First-principles data

BeGa2GeN4 (P3m1) | DFT-r2SCAN | volume: 10.6 Å³ per atom
tetragonal ScTh2Ca (P4/mmm, No. 123) | DFT-r2SCAN | volume: 32.1 Å³ per atom
tetragonal RuRh2O6 (P42/mnm, No. 136) | DFT-r2SCAN | volume: 10.4 Å³ per atom
Ag3CuTeS (P21) | HSE06+D3 | volume: 19.1 Å³ per atom
orthorhombic V6Sr5O18 (Cmmm, No. 65) | DFT-r2SCAN | volume: 11.4 Å³ per atom
monoclinic Fe3CoTe4 (P2/m, No. 10) | DFT-r2SCAN | volume: 20.7 Å³ per atom
BiAl3O6 (C2/m) | r2SCAN+rVV10 | volume: 11.7 Å³ per atom
triclinic Cu3Mo (P-1, No. 2) | DFT-r2SCAN | volume: 12.7 Å³ per atom
monoclinic MnLaBaF7 (P21/c, No. 14) | DFT-HSE06 | volume: 15.1 Å³ per atom
cubic FeCsO2 (P213, No. 198) | DFT-HSE06 | volume: 18.9 Å³ per atom
monoclinic TiHfAuO5 (P21/c, No. 14) | r2SCAN+U | volume: 12.5 Å³ per atom
monoclinic MoY2N3 (C2/m, No. 12) | DFT-r2SCAN | volume: 12.9 Å³ per atom
Cs3RbCr3GeBr6Cl6 (R-3m) | r2SCAN+rVV10 | volume: 28.1 Å³ per atom
NiPt7 (Fm-3m) | DFT-r2SCAN | volume: 14.9 Å³ per atom
cubic Mn4Li6TeF12 (I-43m, No. 217) | r2SCAN+U | volume: 15.5 Å³ per atom
SrY2NiO5 (Pnma) | r2SCAN+U | volume: 13.2 Å³ per atom